| crystal | system | theory | remark | result |
|---|---|---|---|---|
| H loss from SiHN(C(CH3)(NCH3))(CH3)* to give SiN(C(CH3)(NCH3))(CH3)* + H* on the Co/Si-terminated (110) facet of CoSi2 | - | r2SCAN+rVV10//rev-vdW-DF2 | the same calculation in rev-vdW-DF2 missed its lab check | activation barrier from the adsorbed reactant 0.77 eV |
| reaction Rh(EtCp)(chd)* → Rh(EtCp)* + chd* on Rh(100) | chd: 1,3-cyclohexadiene | optB88-vdW//rev-vdW-DF2 | the same calculation in rev-vdW-DF2 missed its lab check; the path may rise further; only an estimate, as no saddle converged | activation barrier from the adsorbed reactant 0.15 eV; energy of the transition state relative to the gas-phase reactant -1.71 eV |
| reaction Cu(vtms)* → Cu* + vtms* on Al/Cu-terminated η2-CuAl(001) (axes b < c < a) | vtms: vinyltrimethylsilane, SiC5H12 | optB88-vdW//rev-vdW-DF2 | the same calculation in rev-vdW-DF2 missed its lab check; DFT didn't follow the whole path | activation barrier from the adsorbed reactant 0.36 eV |
| the reaction CH3OH* → CH3* + OH* on Mo/Si-terminated tetragonal MoSi2(110) | - | rev-vdW-DF2 | this method missed its lab check | activation barrier from the adsorbed reactant 1.57 eV; energy of the transition state relative to the gas-phase reactant 0.70 eV |